DFT results

According to HSE06 hybrid DFT, Pt substituting for Ga in GaN (gallium mononitride) (charge -1, spin 1, about C3v symmetry, nucleus: N with 3 Ga at 1.90 to 1.91 Å and 1 Pt at 2.18 Å, 2.18 Å from the atom with the most spin, mean of 3 alike) has a ¹⁴N isotropic hyperfine coupling constant of 16.2 MHz, a ¹⁴N anisotropic hyperfine constant b (A∥ = a + 2b) of 4.17 MHz, an e²Qq/h (¹⁴N) of 0.59 MHz, a η_EFG of 0.07, a net spin within the atom's Voronoi cell of 0.185 electrons and a PAW-sphere s spin population of the atom of 0.013 electrons.
According to DD-PBE0 on HSE06 geometries, Ir substituting for Al in AlN (aluminium nitride) (charge -2, spin 1, about C3v symmetry, nucleus: N with 4 Al at 1.87 to 1.92 Å, 3.44 Å from the atom with the most spin, mean of 6 alike) has a ¹⁴N isotropic hyperfine coupling constant of 0.82 MHz, a ¹⁴N anisotropic hyperfine constant b (A∥ = a + 2b) of 0.28 MHz, an e²Qq/h (¹⁴N) of -0.15 MHz and a net spin within the atom's Voronoi cell of 0.010 electrons.
At the HSE06 hybrid DFT level, a defect pair of Mg substituting for B and a N-site vacancy in h-boron nitride (P6₃/mmc) (at the measured lattice, charge -1, spin 1/2, about Cs symmetry, nucleus: N with 3 B at 1.44 to 1.45 Å, 3.28 Å from the atom with the most spin, mean of 2 alike) shows a ¹⁴N isotropic hyperfine coupling constant of 1.65 MHz, a ¹⁴N anisotropic hyperfine constant b (A∥ = a + 2b) of 0.41 MHz, an e²Qq/h (¹⁴N) of -0.14 MHz, a η_EFG of 0.13, a net spin within the atom's Voronoi cell of 0.009 electrons and a PAW-sphere s spin population of the atom of 0.001 electrons.
According to DD-PBE0 on HSE06 geometries, a defect pair of Ge substituting for Si and antisite Si on the N sublattice in β-trisilicon tetranitride (charge +2, spin 1/2, on the N site with 3 Si at a mean 1.74 Å, about Cs symmetry, nucleus: N with 3 Si at 1.73 Å, 5.39 Å from the atom with the most spin, mean of 2 alike) has a ¹⁴N isotropic hyperfine coupling constant of 1.17 MHz, a ¹⁴N anisotropic hyperfine constant b (A∥ = a + 2b) of 0.28 MHz, an e²Qq/h (¹⁴N) of -2.34 MHz and a net spin within the atom's Voronoi cell of 0.005 electrons.